Calculated properties

alpha-cristobalite SiO2 (101) surface carrying 4.9 × 10¹⁴ single silanols/cm², band of the antisymmetric deformation of CH3 bonded to N (8 modes per cell) at the reacting site after the step Hf-O-H* + SiH(NMe2)3 → Hf-O-SiH(NMe2)2* + HNMe2 (earlier: HfCl4 binds at O-H and loses Cl as HCl, then H2O replaces the grafted group's Cl with OH, releasing HCl (three times)), in-plane cell area of 1.6 nm² / rev-vdW-DF2 (remark: not checked against measurements; the product may have lower forms) / absolute IR intensity A per cell (E-field perpendicular to the surface): 18 km/mol
H-passivated Ge(111) surface with one H bonded to each top-layer Ge, band of the antisymmetric deformation of CH3 bonded to N (mixed with the umbrella of CH3 bonded to N; 12 modes per cell) at the reacting site after the step Ge-H* + Hf(NMe2)4 → Ge-Hf(NMe2)3* + HNMe2, in-plane cell area of 1.2 nm² / rev-vdW-DF2 (remark: not checked against measurements; the product may have lower forms) / absolute IR intensity A per cell (E-field perpendicular to the surface): 17 km/mol